compound, space group, functional, remark, highest zone-center phonon frequency [cm-1]
Hf3S4Se2, P3m1, r²SCAN+D3(BJ), without LO-TO splitting, 327